## (0001) Ni9PtMn2 surface [P-3m1, no. 164], film thickness 18.4 Å
PBEsol results
work function: 5.14 eV

## TiNb2CN2 [I4/mmm], (110) surface, 4.3 Å film
rev-vdW-DF2 results
remark: doubtful
work function: 3.43 eV